DFT results

monoclinic MoWSiGe$_{3}$ [#8], (010)-oriented surface, 9.8-Å-thick slab by HSEsol → density of states N(E) averaged over approximately E$_{F}$ ± 0.2 eV 0.449 states/eV per atom
rhombohedral GaZnAu$_{4}$Sc$_{2}$ [#166], (11-20)-oriented surface, 4.6-Å-thick slab by HSE06 → density of states N(E) averaged over approximately E$_{F}$ ± 0.2 eV 0.488 states/eV per atom